Simulation summary

Task: estimate the vdW-DF2 result for AlMe3 adsorbed on bare Re(0001) (coverage 0.95 per nm², intact).
Answer: closest bonding distance of adsorbate Al to surface Re 2.74 angstrom